First-principles data

C34H22S4 (#12), 1.5 GPa
functional: r²SCAN+D3(BJ)
hole conductivity effective mass (directional harmonic mean): 0.913 m_e